[r2SCAN ΔSCF on r2SCAN+rVV10 geometries] NH2/NH-terminated β-Si3N4(0001) with 6.0 NH2 nm⁻² and 6.0 NH nm⁻², surface N atom (bonded to 3 Si; 1.2 Å below the surface's top heavy atom; one of 3 alike) (remark: its lab check passed, but had no case like this): vacuum-referenced N 1s core-level binding energy calibrated against one experimental peak = 400.59 eV, XPS chemical shift of N 1s from the substrate component = 0.17 eV, initial-state contribution to the N 1s core-level shift relative to the substrate peak = -0.10 eV, relaxation contribution to the N 1s chemical shift with respect to the substrate peak = 0.27 eV
[PBEsol ΔSCF on r2SCAN+rVV10 geometries] α-cristobalite SiO2(101) slab with single (Q3) silanols at a coverage of 4.9 nm⁻², N atom (in C10H29N4Ta; bonded to 2 C and Ta) of reacted Ta(NtBu)(NMe2)3 (turned into C10H29N4Ta (with H2 from the slab, on O)), coverage 0.61 per nm² (remark: its lab check passed, but had no case like this; other products may be lower): N 1s binding energy (referenced to the vacuum level of the adsorbate-free surface, calibrated to one measured line) = 404.16 eV